Compound  Space group  System  Functional  Result
Cd₂Hg₂ZnSe₅  I4̄m2, #119  -  HSE  unit-cell parameter a 4.282 angstrom; length of lattice vector c 30.48 angstrom; mass density 6.455 g/cm3; average nearest-neighbour interatomic distance 2.613 angstrom; closest atom–atom distance 2.511 angstrom
ZrNi₂Al₅  I4/mmm, #139  hafnium substituting for zirconium, 1 of 5 replaced  r²SCAN  unit-cell parameter a 3.994 angstrom; length of lattice vector c 14.48 angstrom; average distance from the impurity site to the 12 nearest atoms 2.891 angstrom; volume change per atom -0.261 %
Hf₂CrSi₂  P4/mbm, #127  tungsten substituting for chromium, 1 of 6 replaced  r²SCAN  unit-cell parameter a 6.498 angstrom; length of lattice vector c 3.795 angstrom; average distance from the impurity site to the 4 nearest atoms 2.584 angstrom; volume change per atom 0.758 %
Sc2Pd8Te  P4/mmm  -  r²SCAN  unit-cell parameter a 4.027 angstrom; length of lattice vector c 11.34 angstrom
Sc₄BiTe₃  I4/mmm, #139  -  r²SCAN  unit-cell parameter a 5.925 angstrom; length of lattice vector c 11.85 angstrom; mass density 6.160 g/cm3; average nearest-neighbour interatomic distance 2.961 angstrom; average distance d_avg from Te to the 6 nearest atoms 2.962 angstrom
Sc₃RhPt₃  R3̄, #148  zirconium substituting for scandium, dopant: Zr, 8.33%  r²SCAN  unit-cell parameter a 12.24 angstrom; length of lattice vector c 5.553 angstrom; average distance from the impurity site to the 8 nearest atoms 2.783 angstrom; volume change per atom 0.501 %
ScAgSnS₃  Cmcm, #63  -  GGA-PBEsol  unit-cell parameter a 3.730 angstrom; unit-cell edge length b 13.69 angstrom; length of lattice vector c 10.09 angstrom; mass density 4.739 g/cm3; average nearest-neighbour interatomic distance 2.484 angstrom; closest atom–atom distance 2.374 angstrom
BaAg₂SnSe₃Te  P1, #1  mercury substituting for silver (site 1 of 2), 1 of 8 replaced  GGA-PBEsol  unit-cell parameter a 6.616 angstrom; unit-cell edge length b 6.631 angstrom; length of lattice vector c 6.763 angstrom; average distance from the impurity site to the 5 nearest atoms 2.945 angstrom; volume change per atom 0.479 %
Ca₂OS  Pmmn, #59  -  HSE  unit-cell parameter a 3.845 angstrom; unit-cell edge length b 4.570 angstrom; length of lattice vector c 8.778 angstrom; mass density 2.761 g/cm3; average nearest-neighbour interatomic distance 2.415 angstrom; mean nearest-neighbor distance dNN(Ca) 2.278 angstrom
MgPd₂Cu  I4/mmm, #139  platinum substituting for palladium (site 1 of 2), 1 of 16 replaced  r²SCAN  unit-cell parameter a 4.240 angstrom; length of lattice vector c 12.64 angstrom; average distance from the impurity site to the 8 nearest atoms 2.641 angstrom; volume change per atom 0.006 %
Y₅Ge₃  P6₃/mcm, #193  gallium substituting for germanium, 1 of 12 replaced  r²SCAN  unit-cell parameter a 8.498 angstrom; length of lattice vector c 6.468 angstrom; average distance from the impurity site to the 11 nearest atoms 3.231 angstrom; volume change per atom 0.435 %
Ba₅GaSi₂  Fmmm, #69  -  r²SCAN  unit-cell parameter a 12.04 angstrom; unit-cell edge length b 12.04 angstrom; length of lattice vector c 17.17 angstrom